Computed values

We ran r²SCAN+U on CaLa<sub>2</sub>MoO<sub>6</sub> (space group P2<sub>1</sub>/c) and found that its distance between the nearest molybdenum and oxygen atoms is 2.03 Å, its distance between the nearest calcium and oxygen atoms is 2.26 Å and its distance between the nearest lanthanum and oxygen atoms is 2.37 Å. We ran r2SCAN on Mg<sub>4</sub>RhPd (space group P4/mmm) and found that its distance between the nearest magnesium and rhodium atoms is 2.67 Å and its distance between the nearest magnesium and palladium atoms is 2.72 Å. When Cs3BaGe2Br9 (space group P-3m1) is calculated with r²SCAN+rVV10, the distance between the nearest germanium and bromine atoms is 2.73 Å, the distance between the nearest barium and bromine atoms is 3.10 Å and the distance between the nearest cesium and bromine atoms is 3.82 Å. We ran r2SCAN on Mg<sub>3</sub>Pd<sub>4</sub>Ga (space group I4/mmm) and found that its distance between the nearest magnesium and palladium atoms is 2.67 Å and its distance between the nearest palladium and gallium atoms is 2.67 Å. When Sc<sub>3</sub>Cu<sub>4</sub>Zn<sub>2</sub> (space group C2/m) is calculated with r2SCAN, the distance between the nearest copper and zinc atoms is 2.45 Å and the distance between the nearest scandium and copper atoms is 2.72 Å. When CrCo<sub>3</sub>Ni<sub>2</sub> (space group C2/m) is calculated with r2SCAN, the Co–Co nearest-neighbor distance is 2.41 Å, the Ni–Ni nearest-neighbor distance is 2.44 Å and the distance between the nearest chromium and nickel atoms is 2.45 Å. We ran r2SCAN on CaCuSi (space group I4<sub>1</sub>md) and found that its distance between the nearest copper and silicon atoms is 2.35 Å and its distance between the nearest calcium and copper atoms is 3.07 Å. When C<sub>13</sub>H<sub>9</sub>N<sub>7</sub>O<sub>8</sub>S<sub>2</sub>Zn (space group C2/c) is calculated with r²SCAN+rVV10, the distance between the nearest zinc and nitrogen atoms is 2.01 Å. When Fe<sub>2</sub>RuGaC (space group P4/mmm) is calculated with r2SCAN, the distance between the nearest iron and carbon atoms is 1.91 Å, the distance between the nearest ruthenium and carbon atoms is 2.02 Å and the distance between the nearest ruthenium and gallium atoms is 2.70 Å. We ran r2SCAN on LiBa<sub>2</sub>NpO<sub>6</sub> (space group C2/m) and found that its distance between the nearest neptunium and oxygen atoms is 2.01 Å, its distance between the nearest lithium and oxygen atoms is 2.18 Å and its distance between the nearest barium and oxygen atoms is 2.82 Å. We ran r2SCAN on SrPd<sub>2</sub>Zn (space group R-3m) and found that its distance between the nearest palladium and zinc atoms is 2.57 Å, its distance between the nearest strontium and palladium atoms is 3.19 Å and its distance between the nearest strontium and zinc atoms is 3.28 Å. We ran r²SCAN+U on LaPrCr2O8 (space group I-4m2) and found that its distance between the nearest chromium and oxygen atoms is 1.70 Å, its distance between the nearest lanthanum and oxygen atoms is 2.46 Å and its distance between the nearest praseodymium and oxygen atoms is 2.46 Å. When Ca3La3Ge4 (space group Amm2) is calculated with r2SCAN, the Ge–Ge nearest-neighbor distance is 2.56 Å, the distance between the nearest calcium and germanium atoms is 3.12 Å and the distance between the nearest lanthanum and germanium atoms is 3.23 Å. When Sr<sub>2</sub>PdZn<sub>2</sub> (space group Amm2) is calculated with r2SCAN, the distance between the nearest palladium and zinc atoms is 2.63 Å, the distance between the nearest strontium and palladium atoms is 3.18 Å and the distance between the nearest strontium and zinc atoms is 3.18 Å. When BaInPbH (space group P3m1) is calculated with r²SCAN+rVV10, the distance between the nearest indium and hydrogen atoms is 1.92 Å, the distance between the nearest barium and hydrogen atoms is 2.81 Å and the distance between the nearest indium and lead atoms is 2.91 Å. When Ti<sub>3</sub>TaFe<sub>8</sub> (space group R3m) is calculated with r2SCAN, the Fe–Fe nearest-neighbor distance is 2.41 Å, the distance between the nearest titanium and iron atoms is 2.82 Å and the distance between the nearest tantalum and iron atoms is 2.83 Å. When TaMoS<sub>4</sub> (space group Pm) is calculated with r²SCAN+rVV10, the distance between the nearest molybdenum and sulfur atoms is 2.42 Å and the distance between the nearest tantalum and sulfur atoms is 2.44 Å. We ran r2SCAN on rubidium potassium copper fluoride (RbK₂CuF₆) (space group P2₁/c, no. 14) and found that its distance between the nearest copper and fluorine atoms is 1.89 Å, its distance between the nearest potassium and fluorine atoms is 2.62 Å and its distance between the nearest rubidium and fluorine atoms is 2.66 Å. We ran r2SCAN on SrAuScSe3 (space group C2/m) and found that its distance between the nearest gold and selenium atoms is 2.56 Å, its distance between the nearest scandium and selenium atoms is 2.72 Å and its distance between the nearest strontium and selenium atoms is 3.04 Å. We ran r2SCAN on Y3Mg3CuAg2 (space group P-62m) and found that its distance between the nearest magnesium and copper atoms is 2.73 Å, its distance between the nearest magnesium and silver atoms is 2.96 Å and its distance between the nearest yttrium and copper atoms is 3.09 Å. We ran r2SCAN on Ti<sub>4</sub>MnGa<sub>3</sub> (space group Pmm2) and found that its distance between the nearest manganese and gallium atoms is 2.55 Å, its Ga–Ga nearest-neighbor distance is 2.56 Å, its distance between the nearest titanium and manganese atoms is 2.60 Å and its distance between the nearest titanium and gallium atoms is 2.65 Å. We ran r2SCAN on Rb2KDyF6 (space group P21/c) and found that its distance between the nearest dysprosium and fluorine atoms is 2.17 Å, its distance between the nearest potassium and fluorine atoms is 2.59 Å and its distance between the nearest rubidium and fluorine atoms is 2.80 Å. When Ag2GaCrF8 (space group Cmmm) is calculated with r²SCAN+U, the distance between the nearest gallium and fluorine atoms is 1.82 Å, the distance between the nearest chromium and fluorine atoms is 1.87 Å and the distance between the nearest silver and fluorine atoms is 2.38 Å. We ran r²SCAN+rVV10 on U<sub>3</sub>TiSb<sub>5</sub> (space group P6<sub>3</sub>/mcm) and found that its distance between the nearest titanium and antimony atoms is 2.85 Å, its Sb–Sb nearest-neighbor distance is 3.07 Å and its distance between the nearest uranium and antimony atoms is 3.15 Å. We ran r²SCAN+U on Na<sub>4</sub>FeAl<sub>3</sub>O<sub>8</sub> (space group P1) and found that its distance between the nearest aluminum and oxygen atoms is 1.76 Å, its distance between the nearest iron and oxygen atoms is 1.87 Å and its distance between the nearest sodium and oxygen atoms is 2.25 Å. When La<sub>2</sub>Si<sub>3</sub> (space group P-1) is calculated with r2SCAN, the Si–Si nearest-neighbor distance is 2.38 Å and the distance between the nearest lanthanum and silicon atoms is 3.03 Å. When KSn4(PO4)3 (space group R3c) is calculated with r2SCAN, the distance between the nearest phosphorus and oxygen atoms is 1.54 Å, the distance between the nearest tin and oxygen atoms is 2.11 Å and the distance between the nearest potassium and oxygen atoms is 2.79 Å. We ran r2SCAN on Sr<sub>4</sub>Zn<sub>2</sub>Ga (space group R-3m) and found that its distance between the nearest strontium and gallium atoms is 3.33 Å and its distance between the nearest strontium and zinc atoms is 3.33 Å. We ran r²SCAN+rVV10 on Rb<sub>2</sub>CeBr<sub>6</sub> (space group P2<sub>1</sub>/c) and found that its distance between the nearest cerium and bromine atoms is 2.78 Å and its distance between the nearest rubidium and bromine atoms is 3.46 Å. We ran r²SCAN+rVV10 on C<sub>19</sub>H<sub>17</sub>ClO (space group P2<sub>1</sub>) and found that its distance between the nearest carbon and hydrogen atoms is 1.08 Å, its C–C nearest-neighbor distance is 1.31 Å, its distance between the nearest carbon and oxygen atoms is 1.36 Å and its distance between the nearest carbon and chlorine atoms is 1.74 Å. We ran r2SCAN on KNaCuCl3 (space group Cmcm) and found that its distance between the nearest copper and chlorine atoms is 2.30 Å, its distance between the nearest sodium and chlorine atoms is 2.75 Å and its distance between the nearest potassium and chlorine atoms is 3.18 Å. When Sc<sub>2</sub>Pt<sub>2</sub>In<sub>3</sub>Al (space group Cm) is calculated with r2SCAN, the distance between the nearest platinum and aluminum atoms is 2.51 Å, the distance between the nearest platinum and indium atoms is 2.71 Å and the distance between the nearest scandium and platinum atoms is 2.77 Å.